DFT results

PET-MAD-S 1.6 (machine-learned potential) run on ordered Cd₀.₅Hg₀.₅Te (112̄0) surface [R3m], film 9.4 angstroms in thickness finished: surface energy = 0.23 J/m2
GGA-PBEsol run on ordered Sn₀.₅Ge₀.₅Te [Cm] finished: shortest distance between two atoms = 2.851 Å
GGA-PBEsol run on BAlNP [R3m], (11-20) surface, 9.5 Å film finished: ionization energy = 5.05 eV
GGA-PBEsol run on SiO₂ (010) surface [Pna2₁], film 14.2 angstroms in thickness (remark: doubtful: it includes the strain energy of another functional's geometry) finished: surface energy = 2.01 J/m2; vs observed: SiO2 (amorphous): mean surface energy 0.259 J/m² (296 K, heat of solution)